Simulation summary

At the HSE level, vanadium replacing Ti in rutile titania (charge 0, spin 1/2, about C2v symmetry, nucleus: Ti with 6 O at 1.90 to 2.01 Å, 2.92 Å from the atom with the most spin, mean of 2 alike) (remark: not checked against measurements; its structure isn't quite that of the measured centre) shows a quadrupole coupling constant eQV_zz/h for titanium-47 of -19.9 MHz and a quadrupolar asymmetry parameter η_Q of 0.47.